First-principles data

[HSE06 hybrid DFT] TiHfN2 (space group #59): volume = 10.5 Å³/atom
[DFT (PBEsol)] Ag2SrS2 (space group #141): mean electron effective mass = 0.23 m_e
[DFT (PBEsol)] BiInNa2I6 (space group #146): volume = 40.4 Å³/atom
[DFT (PBEsol)] MgYAgAu (space group I4/mmm): formation energy = -0.51 eV/atom
[HSE06 hybrid DFT] Au4Nb3TaLa2 (space group #21): volume = 21.8 Å³/atom
[AM05] AuBaGe2 (space group #166): volume = 24.1 Å³/atom
[PET-OMat-S (machine-learned potential)] BiTiS2 (space group #187), sheared by +3.6% between the [11-20] and [0001] axes: energy relative to the unstrained cell = 1.149 meV/atom, shear stress = 0.487 GPa
[DFT (PBEsol)] InPd (space group #221), under biaxial strain of -1% in the (111) plane: volume = 16.9 Å³/atom
[RPA@r²SCAN] WVN2 (space group #25): formation energy = -0.71 eV/atom
[PET-OMAD-S (machine-learned potential)] HfZr2N (space group #194) (remark: without LO-TO splitting): highest zone-center phonon frequency = 499 cm-1
[r²SCAN+SOC] SnAg7 (space group #225), under biaxial strain of +0.5% in the (111) plane: volume = 18.1 Å³/atom
[HSE06 hybrid DFT] NbPdAl (space group I4mm), on the lattice of NbPdGa: density of states within about 0.2 eV of the Fermi level = 0.297 states/eV per atom, mean Fermi velocity = 5.737 10⁵ m/s